Task: estimate the HSE06 ΔSCF result for a Ge atom (bonded to 2 Ge at 2.45 to 2.46 Å and 1 Si at 2.52 Å; 2.1 Å from the defect's centre; 6.3 Å into the Si0.5Ge0.5 from the interface) at a Ge vacancy (charge 0; 7.8 Å into the Si0.5Ge0.5 from the interface) in a stack of epi-Si$_{0.5}$Ge$_{0.5}$ on (001) Si with no strain relaxation (remark: atoms' shifts narrowly missed their lab check; one small model of the interface).
Answer: core-level Ge 2p binding-energy shift (relative to the same atom without the defect) -0.06 eV

Task: estimate the r²SCAN ΔSCF on HSE06 geometries result for a Ge atom (bonded to 1 F at 1.73 Å, 2 O at 1.75 Å and 1 Ge at 2.43 Å; bonded to the added F; 0.9 Å into the amorphous GeO2 from the interface) at a Ge dangling bond (backed by two O and one Ge) with added F (charge 0; 1.7 Å into the amorphous GeO2 from the interface) in a stack of GeO2 on Ge(001) (model 2) (remark: atoms' shifts narrowly missed their lab check; one small model of the interface; includes this model's interface dipole).
Answer: core-level Ge 2p binding-energy shift (relative to the mean line inside the Ge without the defect) 1.25 eV

Task: estimate the HSE06 ΔSCF on r²SCAN geometries result for B on Si's site next to Ge on Si's site in 4H-SiC (space group P63mc) (4H polytype, charge -1, on the Si site with 4 C at 1.89 to 1.90 Å, atom: Ge with 4 C at 1.96 to 1.98 Å, part of the defect) (remark: such values missed their lab check).
Answer: core-level Ge 2p binding-energy shift (relative to Ge on Si's site at charge 0) -0.51 eV

Task: estimate the HSE06 ΔSCF on r²SCAN geometries result for the point defect Os$_\text{Ge}$ in rutile GeO$_{2}$ (space group P4$_{2}$/mnm) (charge +2, atom: Ge with 6 O at 1.83 to 1.98 Å, 3.5 Å from the defect) (remark: such values missed their lab check).
Answer: core-level Ge 2p binding-energy shift (relative to the perfect crystal) 0.69 eV